DFT results

r²SCAN run on monoclinic C1 Hf1 Si1 Ti1 (space group Pm) finished: density of electronic states g(E) within roughly 0.2 eV on either side of the Fermi level = 0.351 states/eV per atom
r²SCAN run on orthorhombic YCo intermetallic (space group Cmcm), -3% [100] uniaxial strain, lateral dimensions fixed finished: avg. NN distance rNN = 2.530 Å, shortest Y–neighbor distance in the first coordination shell = 2.836 Å, d_max from Y to its first coordination shell = 3.051 Å
SevenNet-0 (machine-learned potential) run on orthorhombic zinc gallium oxide (space group Cmcm) finished: lowest Γ-point phonon frequency excluding acoustic modes (imaginary reported as negative) = -36.57 cm-1
r²SCAN run on tetragonal Ba3 Cu2 O5 S2 Sc2 (space group I4/mmm), +1% biaxial strain in (110), no Poisson relaxation finished: avg. NN distance rNN = 2.323 Å, shortest Ba–neighbor distance in the first coordination shell = 2.705 Å, d_max from Ba to its first coordination shell = 3.090 Å
MEAM (force field) run on rhombohedral TiNi₃ intermetallic (space group R3̄m) finished: Voigt–Reuss–Hill shear modulus = 75.62 GPa, polycrystalline Young's modulus (Hill) = 194.9 GPa, total energy with respect to the I4/mmm structure = -27.64 meV per atom, νH = 0.289, isotropic aggregate VP = 5.745 km s⁻¹, S-wave velocity of the polycrystalline material = 3.129 km s⁻¹
PBEsol run on monoclinic Nb2 O9 Si1 Y2 (space group C2/m), at the lattice parameters of La₂Nb₂SiO₉ finished: avg. NN distance rNN = 1.883 Å, mean radius of the first coordination shell around the yttrium site = 2.522 Å
PET-OMAD-S (machine-learned potential) run on trigonal C4 Hf1 Si1 Ta2 (space group P3m1) finished: Voigt–Reuss–Hill shear modulus = 62.33 GPa, polycrystalline Young's modulus (Hill) = 168.6 GPa, second-order elastic constant C11 = 290.7 GPa, second-order elastic constant C12 = 120.1 GPa, second-order elastic constant C13 = 156.8 GPa, second-order elastic constant C33 = 268.8 GPa
PBEsol run on Ni2MnSb (space group Pm-3m), -1.2% biaxial strain in the (001) plane finished: mass density = 8.888 g/cm³, avg. NN distance rNN = 2.520 Å, shortest Ni–neighbor distance in the first coordination shell = 2.422 Å, d_max from Ni to its first coordination shell = 2.840 Å, perpendicular strain ε⊥ along the (001) normal = 1.883 %
r²SCAN+D3(BJ) run on rhombohedral Cl2 Sr2 Te1 (space group R3̄m) finished: second-order elastic constant C13 = 10.12 GPa, second-order elastic constant C33 = 18.22 GPa, second-order elastic constant C44 = 6.47 GPa, νH = 0.280
EAM (force field) run on tetragonal Ag₅Au₂ intermetallic (space group I4/mmm), (100)-plane biaxial strain: -2% finished: volume per atom = 17 Å3/atom
r²SCAN+rVV10 run on hexagonal Pd₃Cd intermetallic (space group P6₃/mmc) finished: density of electronic states g(E) within roughly 0.2 eV on either side of the Fermi level = 0.888 states/eV per atom
PBEsol run on tetragonal Zr₄MoCo intermetallic (space group I422), at the lattice parameters of Zr₄FeCo finished: reflectance (589 nm) = 64.19 %, refractive index at 589 nm = 3.602, extinction coefficient κ (λ = 589 nm) = 4.365, refractive index at 193 nm = 1.168, extinction coefficient κ (λ = 193 nm) = 2.614
BLYP run on orthorhombic VSn₂ intermetallic (space group Fddd) (remark: doubtful: it includes the strain energy of another functional's geometry) finished: formation enthalpy = 0.2 eV per atom
PBEsol run on orthorhombic Ag2 Ge1 O4 Pb1 (space group I222), 16 GPa finished: electron effective mass = 0.71 m0
MS1 run on SrTaO3 (space group I4/mcm) finished: density of electronic states g(E) within roughly 0.2 eV on either side of the Fermi level = 0.241 states/eV per atom
r²SCAN run on rhombohedral technetium copper fluoride TcCuF₆ (space group R3̄), at the lattice parameters of TcAgF₆ finished: avg. NN distance rNN = 1.944 Å, mean Cu-site bond distance (CN = 6) = 2.121 Å
r²SCAN run on orthorhombic BaPdBi₂ intermetallic (space group Cmcm) finished: density of electronic states g(E) within roughly 0.2 eV on either side of the Fermi level = 0.331 states/eV per atom
PBEsol run on TiNbMn4 (space group F-43m) finished: volume per atom = 12 Å3/atom
HSE06 run on monoclinic rubidium lithium gallium hydride RbLi₃Ga₄H₄ (space group Pm) finished: calculated direct gap Eg,dir = 0.751 eV
HSE06 run on tetragonal P1 Sc5 Se4 (space group I4/m) (remark: doubtful: it includes the strain energy of another functional's geometry) finished: formation enthalpy = -1.8 eV per atom
r²SCAN run on triclinic calcium magnesium oxide CaMgO₄ (space group P1̄), P1̄ ordering, 58% unlike pairs finished: volume per atom = 11 Å3/atom
PET-OMat-S (machine-learned potential) run on orthorhombic Ti₃Ir₂Cu₂Al intermetallic (space group Pmm2) finished: formation enthalpy = -0.4 eV per atom
HSE12s run on Ta3Mn5Co3Zn (space group P3m1) finished: density of electronic states g(E) within roughly 0.4 eV on either side of the Fermi level = 0.443 states/eV per atom, spin polarisation in the vicinity of the Fermi level = -0.27 %, largest local spin magnetic moment μ_spin = 3.729 μB
PBEsol run on RaCaScPO6 (space group F-43m) finished: bulk modulus = 178 GPa
PBEsol run on hexagonal As1 C2 Fe4 Se1 (space group P6̄m2) finished: magnetic moment = 0.4 μ_B/atom
SOGGA run on orthorhombic C1 Ge3 Si2 Zr2 (space group Cmm2) finished: formation enthalpy = 0.1 eV per atom
r²SCAN run on triclinic cadmium magnesium zinc oxide CdMgZn₃O₅ (space group P1), -1.2% uniaxial deformation along [010] finished: strain energy per atom = 0.607 meV per atom, longitudinal stress in uniaxial tension (+) or compression (−) = -1.208 GPa
r²SCAN run on orthorhombic tungsten molybdenum chromium carbide W₂Mo₂CrC₅ (space group Amm2), (001)-plane biaxial strain: -3% finished: length of lattice vector a = 2.715 Å, b = 2.797 Å, lattice parameter c = 25.30 Å, mass density = 11.60 g/cm³, avg. NN distance rNN = 2.122 Å, shortest C–neighbor distance in the first coordination shell = 2.067 Å
HSE06 run on hexagonal C2 Hf2 S1 Se1 Zr2 (space group P6̄m2), P6̄m2 ordering, 32% unlike pairs finished: density of electronic states g(E) within roughly 0.4 eV on either side of the Fermi level = 0.167 states/eV per atom
r²SCAN run on B2NSb, sheet, +1.5% biaxial strain in its plane finished: conduction band minimum below the vacuum level = 4.3 eV
r²SCAN+D3(BJ) run on Sc2CF2 (space group R-3m), +2.25% shear strain between [11-20] and [0001] finished: strain energy per atom = 0.292 meV per atom, tangential stress = 0.327 GPa
rev-vdW-DF2 run on Zr2SOH2Br2 (space group Pm) finished: extinction coefficient κ (λ = 193 nm) = 1.930